Computed values

Compound & Symmetry & System & Functional & Remark & Result \\
\hline
Cs$_2$SrCdAs$_2$ & P$\bar{4}$m2, No. 115 & neutral As on the Cd site, calculated in a cell of 48 atoms & MS1 & - & net spin moment of the cell 1 μB; largest spin moment on one atom 0.182 μB \\
TiVO$_3$ & R$\bar{3}$, No. 148 & F substituting for O, 1 in every 24 substituted & PBEsol & - & net spin moment of the cell 0.976 μB; largest spin moment on one atom 1.541 μB \\
C15 EuPt$_2$ & - & Co substituting for Pt, 1 in every 16 substituted & HSE06 & doubtful & net spin moment of the cell 59.21 μB \\
Ca$_3$Co$_2$O$_6$ & R$\bar{3}$c, No. 167 & Mn substituting for Co (site 1 of 2), 1 in every 8 substituted & r2SCAN+rVV10 & - & net spin moment of the cell 14 μB; largest spin moment on one atom 2.820 μB \\
Na3GaF6 & R-3 & Pb substituting for Ga, 1 in 4 & r2SCAN+rVV10 & - & net spin moment of the cell 1 μB; largest spin moment on one atom 0.238 μB \\
SnSi$_{10}$C & Pm, No. 6 & neutral missing Si atom (site 7 of 10), calculated in a cell of 48 atoms & r2SCAN & doubtful & net spin moment of the cell 0.000 μB; largest spin moment on one atom 0.000 μB \\
lacroixite (NaAlPO4F) & - & Si substituting for P, 1 in 4 & PBEsol & - & net spin moment of the cell 1 μB; largest spin moment on one atom 0.208 μB \\
ordered Cd$_{0.75}$Zn$_{0.25}$Se$_{0.5}$Te$_{0.5}$ & Pm, No. 6 & neutral missing Cd atom (site 3 of 3), calculated in a cell of 32 atoms & SOGGA & doubtful: the moment doesn't fit the electron count, so bands are partly filled on this k-mesh & net spin moment of the cell 0.592 μB; largest spin moment on one atom 0.086 μB \\
scheelite-type yttrium vanadate & - & Fe substituting for vanadium, 1 in every 4 substituted & WC & - & net spin moment of the cell 3.001 μB; largest spin moment on one atom 2.081 μB \\
Sc5Al3N8 & P2/m & Hg substituting for Al (site 1 of 2), 1 in 6 & EV93 & doubtful: the moment doesn't fit the electron count, so bands are partly filled on this k-mesh & net spin moment of the cell 0.873 μB; largest spin moment on one atom 0.134 μB \\
GaAl5N6 & P3m1 & neutral N vacancy (site 2 of 6), 48-atom cell & optB86b-vdW & doubtful & net spin moment of the cell 0.126 μB; largest spin moment on one atom 0.008 μB \\
Ba3Ta2O8 & R-3m & W substituting for Ta, 1 in 4 & PBEsol & - & net spin moment of the cell 0.927 μB; largest spin moment on one atom 0.330 μB \\
ordered Zr$_{0.5}$Ti$_{0.5}$GeO$_4$ & P2, No. 3 & neutral missing Ge atom (site 2 of 2), calculated in a cell of 24 atoms & PBEsol+SOC & - & net spin moment of the cell 3.999 μB; largest spin moment on one atom 0.584 μB; largest orbital moment on one atom, in size 0.003 μB \\
cobalt(II) chromite & I4$_1$/amd, No. 141 & Ga substituting for Co, 1 in every 4 substituted & r2SCAN & - & net spin moment of the cell 16 μB; largest spin moment on one atom 2.945 μB \\
α-tellurium(IV) oxide & - & P substituting for Te, 1 in every 8 substituted & r2SCAN & - & net spin moment of the cell 1 μB; largest spin moment on one atom 0.065 μB \\
Ca$_2$Rh$_3$AgO$_8$ & R3m, No. 160 & neutral missing Ca atom (6-fold site), calculated in a cell of 56 atoms & r2SCAN & - & net spin moment of the cell 2 μB \\